Simulation summary

With r2SCAN, from the elastic constants, we obtain for Bi2WTi4 (#140) a compressional wave speed in the polycrystal of 3.95 km s⁻¹, a vt (polycrystal) of 2.29 km s⁻¹ and a ΘD (elastic) of 273 K.
Calculations on Cs6OCl4 (#167) with r2SCAN, from the elastic constants yield a compressional wave speed in the polycrystal of 2.50 km s⁻¹, a vt (polycrystal) of 1.42 km s⁻¹ and a ΘD (elastic) of 138 K.
Calculations on LaIr2Ga3 (Cmcm) with r2SCAN, from the elastic constants yield a compressional wave speed in the polycrystal of 4.24 km s⁻¹, a vt (polycrystal) of 2.08 km s⁻¹ and a ΘD (elastic) of 260 K.
Calculations on Zn2CaN2 (#164) with r2SCAN, from the elastic constants yield a compressional wave speed in the polycrystal of 6.88 km s⁻¹, a vt (polycrystal) of 4.09 km s⁻¹ and a ΘD (elastic) of 583 K.
With r2SCAN, from the elastic constants, we obtain for Ti3PbO7 (#11) a compressional wave speed in the polycrystal of 6.58 km s⁻¹, a vt (polycrystal) of 3.57 km s⁻¹ and a ΘD (elastic) of 513 K.